DFT results

lead zirconium tin oxide Pb₃Zr₂SnO₉ (space group P4mm); DFT-PBEsol; theoretical band-gap energy: 2.3 eV
hafnium titanium oxide HfTi₃O₈ (space group Cm), (100) plane strained biaxially by +2%; PBE0; theoretical band-gap energy: 4.1 eV
RuNbO4 (space group Cmmm); HSEsol; theoretical band-gap energy: 0.0 eV
NiCu₅ intermetallic (space group P4/mmm), uniaxial [100] strain of +1%, laterally clamped; DFT-PBEsol; theoretical band-gap energy: 0.0 eV